formula & symmetry & theory & shear modulus [GPa] & Young's modulus [GPa] \\
\hline
Y$_{4}$Si$_{3}$ & I$\bar{4}$3d, cubic & DFT (r2SCAN) & 47 & 117 \\
BaPd$_{2}$O$_{4}$ & I4$_{1}$/a, tetragonal & DFT (r2SCAN) & 25 & 70 \\